Calculated properties

| compound | symmetry | system | functional | remark | result | expt. |
|---|---|---|---|---|---|---|
| tetragonal PdO | P42/mmc | - | DFT (r2SCAN) | - | length of lattice vector a 3.056 Å; length of lattice vector c 5.371 Å; volumetric mass density 8.105 g/cm^3; mean nearest-neighbour distance 2.034 Å; mean bond length at the O site for 4-fold coordination 2.034 Å | a = 3.047, c = 5.343 Å (tetragonal, 293 K), density 8.3 g/cm³ (tetragonal, 298 K) |
| GeS3TeZr | P3m1 | lattice fixed to that of ZrSnS3Te | DFT-LDA | - | calculated energy band gap 0.0 eV | - |
| Ca2Bi3 | C2/m | - | hybrid DFT (HSE06) | - | calculated energy band gap 0.0 eV | - |
| CuIr2Ti | I4/mmm | - | optB88-vdW | doubtful: it includes the strain energy of another functional's geometry | ΔEf -0.5 eV per atom | - |
| BMg3N3 | P63/mmc | (11-20)-plane biaxial strain: +1% | RS-DDH | - | calculated energy band gap 3.2 eV | - |
| CdGa4As4Se | R3m | - | DFT (r2SCAN) | - | length of lattice vector a 4.043 Å; length of lattice vector c 50.44 Å; volumetric mass density 5.373 g/cm^3; mean nearest-neighbour distance 2.470 Å | - |
| LuSbI6 | C2 | - | rVV10 | - | softest optical mode frequency at q = 0 (negative if unstable) 35.50 cm^-1 | - |
| As2In5Sb3 | R3m | - | DFT (PBEsol) | - | K0 47 GPa | - |